First-principles data

Calculations on a (11-20) slab of Ag2PdO3 (No. 161) with DFT-r2SCAN yield a surface energy of 0.71 J/m².